Calculations on Ru$_{3}$Co$_{2}$Ni (P$\bar{3}$m1, no. 164) (cell parameters taken from Fe$_{3}$Co$_{2}$Ni) with DFT-PBE yield a total magnetic moment per atom of 0.48 μ_B/atom. With DFT-PBEsol, we obtain for FeMn$_{2}$CSn (P4/mmm, no. 123) (+1.5% axial strain in the [100] direction) a total magnetic moment per atom of 0.77 μ_B/atom. With DFT-PBEsol, we obtain for B2 PdMn a total magnetic moment per atom of 0.00 μ_B/atom. Calculations on SrCaFe$_{2}$O$_{6}$ (P4/mmm, no. 123) (under biaxial strain of -1.5% in the (100) plane) with DFT-PBE yield a total magnetic moment per atom of 0.66 μ_B/atom.